Calculated properties

1. Ni₃C (trinickel carbide) (R3̄c, No. 167): DFT-PBEsol bulk modulus B_0 226 GPa
2. calcite-type nitrate of soda: DFT-HSE06 computed E_g (direct) 5.46 eV
3. rutile iron difluoride: Boltzmann equation in r2SCAN+U κ_C/(κ_P + κ_C) at T = 300 K (r2SCAN+U phonon BTE) 3.08 %, mean fractional phonon linewidth ⟨Γ/ω⟩ at T = 300 K from r²SCAN+U 2.6 %
4. CaGa2P2 (P63/mmc): PBEsol, with the gap widened to HSE06's high-frequency dielectric constant with the band gap corrected to the HSE06 value 10.6, static permittivity ε_s (HSE06-corrected band gap) 17.2